DFT results

r2SCAN gives the N atom at the [1$\bar{2}$10]-axis symmetric tilt grain boundary on the (10$\bar{1}$2) plane of hcp Ru (most stable site, one solute atom per 0.69 nm²) a nearest Ru neighbor distance of the N solute of 1.95 Å, a Bader charge of solute N of -1.04 e and a Voronoi cell volume of the N solute of 9.5 Å^3.